Q: What does AM05 give for a neutral copper vacancy defect (VCu) (12-fold site) in cuprostibite (Cu2Sb) (24-atom cell)?
A: The density of electronic states g(E) within roughly 0.4 eV on either side of the Fermi level is 0.332 states/eV per atom.